- PbFrF₅ (Imma): r2SCAN meta-GGA hull distance 0.0 meV per atom, density 5.49 g/cm^3, formation enthalpy with spin-orbit coupling -2.379 eV per atom
- Ag₄BaSb₃ (P4/mmm), 121Sb Mössbauer resonance: r2SCAN+rVV10 site-averaged isomer shift δIS (rel. to InSb) 0.32 mm/s
- Cr3Mn2N (P41): r2SCAN meta-GGA average volume per atom 12.0 A^3/atom
- Ir₃RuNi₃ (P6₃/m): r2SCAN meta-GGA magnetic moment 0.31 Bohr magnetons per atom